{"formula": "tetragonal LaFe₂Pb₂", "sg": "I4/mmm", "xc": "MS2", "net magnetization [μ_B/atom]": 1.07}
{"formula": "trigonal MnZnO₂", "sg": "P3m1", "case": "uniaxial ε_[11̄00] = +1.6%, ε⊥ = 0", "xc": "GGA-PBEsol", "remark": "not the ground state", "net magnetization [μ_B/atom]": 1.24}
{"formula": "cubic K₂AgRuF₆", "sg": "Fm3̄m", "xc": "LDA", "net magnetization [μ_B/atom]": 0.10}
{"formula": "monoclinic RbCuFeO₂", "sg": "C2/m", "xc": "PBE+U", "net magnetization [μ_B/atom]": 0.00}
{"formula": "cubic NaLaFeTaO₆", "sg": "F4̄3m", "xc": "r²SCAN", "net magnetization [μ_B/atom]": 0.50}
{"formula": "orthorhombic MnZnH₄", "sg": "Cmmm", "xc": "GGA-PBE", "net magnetization [μ_B/atom]": 0.48}
{"formula": "monoclinic CrP₂O₇", "sg": "P2₁", "xc": "r²SCAN", "net magnetization [μ_B/atom]": 0.20}
{"formula": "rutile vanadium dioxide", "case": "-1.5% [001] uniaxial strain", "xc": "PBE+U", "net magnetization [μ_B/atom]": 0.33}